Relaxed structures from a DFT study of the gas-phase reaction RuO4 + Si(OOH)(OSiH3)3 → RuO3(OOSi(OSiH3)3)(OH); second reactant: a molecular model of a hydroperoxide, surface modeled: silica

They can include metastable forms and fragments. Learned potentials proposed many of the starting structures.

A free molecule (10 H, 9 O, 1 Ru and 4 Si atoms, triplet), relaxed in ωB97X-D3(BJ):
24
pbc="F F F"
Ru 0.813 1.218 -2.663
O 1.705 -0.285 -2.01
H 1.017 -0.893 -1.676
O 2.46 1.933 -2.674
O 0.316 1.02 -4.191
O 0.369 2.822 -2.008
O -0.654 0.7 -1.537
O -0.762 -0.687 -1.247
Si -0.845 -0.739 0.444
O -1.982 0.268 0.96
Si -2.227 1.903 0.938
H -0.916 2.596 1.016
H -2.941 2.295 -0.297
H -3.044 2.24 2.127
O -1.217 -2.267 0.763
Si -0.423 -3.601 1.326
H -1.337 -4.756 1.188
H -0.058 -3.402 2.75
H 0.806 -3.822 0.523
O 0.612 -0.384 1.026
Si 1.814 0.721 1.252
H 1.669 1.298 2.611
H 1.713 1.803 0.247
H 3.111 0.019 1.133

A free molecule (10 H, 9 O, 1 Ru and 4 Si atoms, singlet), relaxed in ωB97X-D3(BJ):
24
pbc="F F F"
Ru 0.847 1.262 -2.645
O 1.701 -0.262 -1.977
H 0.994 -0.862 -1.666
O 2.512 1.856 -2.743
O 0.321 1.054 -4.166
O 0.307 2.808 -1.999
O -0.638 0.711 -1.52
O -0.748 -0.679 -1.252
Si -0.849 -0.74 0.439
O -2 0.255 0.946
Si -2.235 1.892 0.938
H -0.922 2.576 1.048
H -2.926 2.303 -0.305
H -3.071 2.22 2.116
O -1.212 -2.272 0.749
Si -0.423 -3.599 1.333
H -1.333 -4.758 1.193
H -0.077 -3.388 2.76
H 0.817 -3.824 0.548
O 0.598 -0.374 1.04
Si 1.817 0.717 1.238
H 1.705 1.296 2.599
H 1.708 1.802 0.237
H 3.105 0.004 1.091
